Calculated properties

Task: estimate the harmonic transition-state theory on r2SCAN+rVV10//rev-vdW-DF2 result for scission of surface-bound W(C2H4)Cl5 into surface-bound WCl5 and C2H4 on W(110) (remark: the same calculation in rev-vdW-DF2 missed its lab check on barriers; the path may rise further; only an estimate, as no saddle converged).
Answer: lg(k_fwd/s⁻¹) at 200 °C 12.1, lg(k_fwd/s⁻¹) at 300 °C 12.1, lg(k_fwd/s⁻¹) at 400 °C 12.1 and common logarithm of the rate constant of the back reaction in s⁻¹ per site, at 300 °C and unit coverages -21.5